formula & space group & case & theory & remark & theoretical band gap [eV] & experiment \\
\hline
MgCd5O6 (magnesium cadmium oxide) & P31m, No. 157 & - & PBE & - & 0.3 & - \\
CdHg3I5Br3 & Pmm2 & - & PBE+D3(BJ) & - & 1.1 & - \\
ZrSiN2F2 & Fdd2, No. 43 & (010)-oriented surface, 9.8-Å-thick slab & PBEsol & - & 2.8 & - \\
HfTiO4 (hafnium titanium oxide) & P-421m, No. 113 & - & LDA & - & 2.3 & HfTiO4 (orthorhombic, Pbcn): optical gap = 3.42 eV (film, as deposited, indirect allowed transition, XPS Hf:Ti 0.48:0.52, optical absorption) \\
GaIn2NAs2 & Imm2, No. 44 & (100)-oriented surface, 5.8-Å-thick slab & PBE+D4 & - & 0.7 & - \\
chalcopyrite ZnSnAs2 & I-42d & (110) surface, 6.2 Å film & SCAN & - & 0.2 & bulk ZnSnAs2 (I-42d): band gap = 0.7 eV \\
SnGeO4 & P21/c, No. 14 & (010)-oriented surface, 7.5-Å-thick slab & PBE0@PBE & - & 3.2 & - \\
In3GaN4 (indium gallium nitride) & Cm, No. 8 & (010)-oriented surface, 8.7-Å-thick slab & r2SCAN & - & 0.7 & - \\
HfSn3Te8 (hafnium tin telluride) & - & 2D sheet & optB88-vdW & - & 0.0 & - \\
KCl (potassium chloride) & Pm-3m, No. 221 & - & GW (G₀W₀@PBE) & - & 8.2 & KCl (rocksalt, Fm-3m): band gap = 8.6 eV (80 K, direct, Γ15(3/2)-Γ1 interband threshold, optical absorption) \\
WRuIr2O8 & P2/m & - & PBE & - & 0.0 & - \\
α-quartz GeO2 & P3221 & (0001) surface, 5.8 Å film & PBEsol & - & 1.8 & bulk GeO2 (hexagonal, quartz type, P3121): band gap = 6.6 eV \\
HfSnS4 (hafnium tin sulfide) & C2/m, No. 12 & 2D sheet, 1 ML & PW91 & - & 0.3 & - \\
Au & - & (111)-oriented film, approximately 12 Å thick, with Cu on the outermost Au sites & PBEsol & - & 0.0 & - \\
TiZr3Ge4Si4 & C222, No. 21 & - & AM05 & - & 0.0 & - \\
AlBN2 & P-4m2 & - & HSE06 & - & 4.4 & - \\
CsCl (cesium chloride) & Pm-3m, No. 221 & - & GW (G₀W₀@PBE) & - & 7.6 & band gap = 8.3 eV \\
SbAsP2 & P1, No. 1 & 2D sheet, 2L & HSEsol & doubtful: the step to a band edge, which was taken from another method's bands, may not hold here & 0.5 & - \\
YAgTe2 & P-421m & (100) surface, 10.4 Å film & PBE & - & 0.6 & - \\
W3Mo2Si10 & Fmmm & - & r2SCAN+rVV10 & - & 0.0 & - \\
Na2MgCl4 (sodium magnesium chloride) & Pbam, No. 55 & (100)-oriented surface, 6.9-Å-thick slab & PBEsol & - & 4.1 & - \\
ZrTi2C3 (zirconium titanium carbide) & P-3m1, No. 164 & (10-10)-oriented surface, 8.2-Å-thick slab & r2SCAN & - & 0.0 & - \\
Sn2Ag2Li2SbAs3 & Fmm2, No. 42 & - & PBE+D3 & - & 0.0 & - \\
Ga2SeS & P3m1 & - & r2SCAN+D3(BJ) & - & 1.7 & - \\
HfZrSe4 (hafnium zirconium selenide) & C2/m, No. 12 & - & WC & doubtful: the gap is so narrow that the bands may be crossed or inverted & 0.1 & - \\
InGa2Al3P6 & P1 & - & HSEsol & - & 2.1 & - \\
wurtzite MgTe & - & (11-20)-oriented surface, 6.8-Å-thick slab & r2SCAN & - & 3.3 & bulk MgTe (β, wurtzite, P63mc): band gap = 3.49 eV (direct) \\
InGaSe2 (indium gallium selenide) & R3m, No. 160 & 2D sheet, 3L & LDA & - & 0.6 & - \\
MgAg2Al & Fm-3m & (110) surface, 4.6 Å film & PBE+D3 & - & 0.0 & - \\
Pb5S3SeTe & R3m, No. 160 & - & PW91 & - & 0.4 & - \\
YSc4In2N7 (yttrium scandium indium nitride) & Cm, No. 8 & - & PBE0 & - & 2.6 & - \\
intermetallic Zr3RhCu2 & Cmmm, No. 65 & - & PBE & - & 0.0 & - \\